First-principles data

With r²SCAN, we obtain for V3Zn6AlGa2 (C2/m) a volume per atom of 13.7 Å^3/atom.

Calculations on ordered Mg0.5Zn0.5TlF3 (Fm-3m) with N12 (remark: doubtful: it includes the strain energy of another functional's geometry) yield a MgTlF3–ZnTlF3 mixing energy (Pm-3m endmembers as reference) of 0.315 meV atom⁻¹.

Calculations on HfGeTe (P4/nmm) with GGA-PBEsol yield an E_f of -0.74 eV/atom.

Calculations on ordered In0.125Ga0.375Al0.5As (R3m) with r²SCAN yield a volume per atom of 23.5 Å^3/atom.

Calculations on ZrFeRhGa (F-43m) (P = 6 GPa) with GGA-PBEsol yield a volume per atom of 13.9 Å^3/atom.

With HISS, we obtain for MoSi5Ge6 (P3m1) a D(E) averaged from about 0.4 eV below to about 0.4 eV above E_F of 0.168 states/eV per atom.

Calculations on SrMg2Cu2 (I4/mmm) with GGA-PBEsol yield a minimum optical phonon frequency ω_min at the Γ point (imaginary modes negative) of 107.0 cm⁻¹.

Calculations on Hg2SnGeAs4 (I-42m) with GGA-PBEsol yield a D(E) averaged from about 0.2 eV below to about 0.2 eV above E_F of 0.147 states/eV per atom.

With r²SCAN, we obtain for Na2Ga2O2SSe (Pm) (-2% (001) biaxial strain) a volume per atom of 18.7 Å^3/atom.

Calculations on Cs3FCl2 (P-3m1) with TASK yield a calculated minimum vertical band gap of 8.011 eV.

With GGA-PBEsol, we obtain for Sn2PbSiO8 (C2/m) a bulk modulus B_0 of 186 GPa.

Calculations on NbRu2Al (Fm-3m) (+0.5% (001) biaxial strain) with PBEsol+DMFT yield a max. long-lived d moment (PM state) of 0.000 Bohr magnetons and a max. instantaneous d moment of 1.650 Bohr magnetons.

Calculations on Rb3TlCl4 (I4/mmm) (-1.5% (100) biaxial strain) with r²SCAN yield a volume per atom of 34.4 Å^3/atom.

With HSE06, we obtain for Ca4Bi6O13 (Amm2) a longest O bond length in the first coordination shell of 2.453 angstrom.

With PET-MAD-S 1.6 (machine-learned potential), we obtain for Au2AgZn4 (R-3m) a VRH shear modulus G of 19.25 GPa, an aggregate Young's modulus Y (VRH) of 53.84 GPa, an elastic stiffness coefficient c11 of 129.9 GPa, an elastic stiffness coefficient c12 of 86.37 GPa, an elastic stiffness coefficient c13 of 65.49 GPa and an elastic stiffness coefficient c33 of 110.2 GPa.

Calculations on Cs2SnCl2I2 (I4/mmm) (-0.8% (100) biaxial strain) with GGA-PBEsol (remark: without LO-TO splitting) yield a highest optical phonon frequency at Γ of 112 cm⁻¹.

Calculations on LiZnNO4 (I-4) with SevenNet-l3i5+D3(BJ) (machine-learned potential) yield a bulk modulus B_0 of 74 GPa.

Calculations on CuBi2MnO6 (C2/m) with HSE06 (remark: not the ground state; doubtful) yield a reciprocal of the direction-averaged inverse hole effective mass of 1.166 m₀.

Calculations on ordered In0.4Ga0.2Al0.4Sb (R3m) with r2SCAN+D3(BJ)-ATM (remark: doubtful: the gap is so narrow that the bands may be inverted) yield an effective mass of electrons of 0.05 m₀.

With r²SCAN, we obtain for Ge4Sn2S4TeSe (Cm) (-1% (001) biaxial strain) (remark: doubtful: it relaxed to a cell whose proportions differ from the given one's by over 8%) a volume per atom of 24.1 Å^3/atom.

With LDA+SOC, we obtain for ordered Ba0.25Sr0.75O (Pm-3m) (-2% (001) biaxial strain) a strain-induced change in total energy of 9.932 meV atom⁻¹ and an avg. in-plane stress (+ = tension) of -4.839 GPa.

Calculations on ScAgNiSn (F-43m) with GGA-PBEsol yield an E_f of -0.42 eV/atom.

Calculations on ordered Ta0.5Nb0.5Co3Al2 (I4/mmm) with r2SCAN+rVV10 yield an E_f of -0.37 eV/atom.

With HSE06, we obtain for CaRh3SiGe (P-6m2) an E_f of -0.99 eV/atom.